crystal	space group	theory	volume [Å³/atom]
Cu2CdSiSe3Te	Cm	MS2	23.3